compound, space group, theory, states at the Fermi level [per eV per atom]
CrAlTe4, P2/m, r²SCAN+rVV10, 0.64
Co2FeScC, P4/mmm, DFT (r2SCAN), 0.37
Ga2PdRhCa, I-4m2, DFT (r2SCAN), 0.37
NiRh2Zn8, Immm, DFT (r2SCAN), 0.31
PtVB, Cmcm, DFT (r2SCAN), 0.58
Ni13Fe3, P-6m2, DFT (r2SCAN), 0.74
Ag4LiCl7, Cm, DFT (r2SCAN), 0.57
Y4Au5In, P4/mmm, DFT (r2SCAN), 0.55
AuCo3Sb12, R-3, r²SCAN+rVV10, 0.44
Pd2YLa, P21/m, DFT (r2SCAN), 0.69
SnAlNi6, P4/mmm, DFT (r2SCAN), 0.41
Sr8Ca2Ag, Immm, DFT (r2SCAN), 0.72
Sn4Th5, P63/mcm, DFT (r2SCAN), 0.67
In3Rh2Ti2, R-3m, DFT (r2SCAN), 0.49
ScAg3F7, Cm, DFT (r2SCAN), 0.54
SrPF, Cmcm, DFT (r2SCAN), 0.14